Task: estimate the PBEsol result for AgCd2GaTe4 (No. 6).
Answer: average distance d_avg from Cd to the 4 nearest atoms 2.816 angstrom

Q: What does r²SCAN give for Cd5BeS3Te3 (No. 8)?
A: The average distance d_avg from Cd to the 4 nearest atoms is 2.693 angstrom.